| crystal | symmetry | functional | result |
|---|---|---|---|
| TlSe-type In0.5Ga0.5Se | - | r2SCAN+rVV10 | spectral position of the reflectivity minimum 700 nm; reflectivity at the dip 29 % |
| half-Heusler NbRuSb | F-43m | DFT-r2SCAN | energy above the convex hull 0.0 meV atom⁻¹; energy of cohesion 5.62 eV atom⁻¹; ρ 8.96 g/cm³; heat of formation with spin-orbit effects included -0.528 eV atom⁻¹ |